manganese iron cobalt silicide MnFeCoSi [F-43m], (110) facet, slab: large by RPBE -> RPBE adsorption energy of H -0.73 eV, RPBE adsorption energy of N -0.92 eV, difference in energy of adsorption (H minus N) at the GGA-RPBE level 0.19 eV
Zr5Sb3N [P63/mcm], slab: large by RPBE -> RPBE adsorption energy of H -0.85 eV
magnesium gallium nitride Mg4Ga2N [I4_1/amd] by RPBE (remark: −0.21 eV on another face) -> RPBE adsorption energy of H -0.42 eV
Cu6GaGe [Pmm2], (001) surface, slab: large by RPBE -> RPBE adsorption energy of H -0.10 eV, RPBE adsorption energy of S -0.78 eV, difference in energy of adsorption (H minus S) at the GGA-RPBE level 0.68 eV